PBEsol run on MgPb₄S₃Se₂ [I4mm, tetragonal] finished: V/N = 25.4 Å³/atom
PBEsol run on Na3AlF6 [I4/mmm] finished: E_f = -3.03 eV/atom [lab value: Na3AlF6 (cryolite, P21/c): formation enthalpy = -3.4389 eV/atom (298 K)]